Calculated properties

Task: estimate the r2SCAN+SOC result for B2 VTc (110) (thickness t = 10.6 Å).
Answer: average DOS within approximately ±0.2 eV of the Fermi level 0.655 states/eV per atom

Q: What does HISS give for Y4CoGa3 in Pmm2?
A: The average DOS within approximately ±0.4 eV of the Fermi level is 0.661 states/eV per atom.

Q: What does GGA-PBEsol give for a slab cut parallel to the (0001) plane of HfPd3 (~12 Å thick)?
A: The E_vac − EF is 5.0 eV.

Task: estimate the r²SCAN result for a neutral Th interstitial in skutterudite ThPt4Ge12 (cell size N_atoms = 34).
Answer: average DOS within approximately ±0.4 eV of the Fermi level 0.342 states/eV per atom

Task: estimate the HSE result for IrRhNi2Al4 in P4/mmm (remark: doubtful: it includes the strain energy of another functional's geometry).
Answer: E_form -1.0 eV/atom

Q: What does r²SCAN give for the (100) surface of Ca3Ag2 in P4/mbm (4.0 Å film)?
A: The computed bandgap is 0.0 eV.

Task: estimate the TM result for Ba2In5AlGa2 in P-4m2.
Answer: average DOS within approximately ±0.4 eV of the Fermi level 0.317 states/eV per atom

Q: What does r2SCAN+SOC give for Ti substituting for Hf in HfPd2Cu in Pmmn (1 in 8)?
A: The average DOS within approximately ±0.4 eV of the Fermi level is 0.411 states/eV per atom.